Calculated properties

r2SCAN run on Na2Li3(N3)5 (C2/m) finished: mass density = 1.91 g/cm^3, energy relative to the most stable decomposition products = 41 meV per atom, cohesive energy = 4.08 eV atom⁻¹
HSE06 run on tetragonal GaCu2Se2Br (I-4m2) finished: calculated min. direct gap = 1.21 eV